Crystal; Space group; Theory; ΔEf [eV/atom]
LaIrBiO6; P-31c; DFT (r2SCAN); -1.8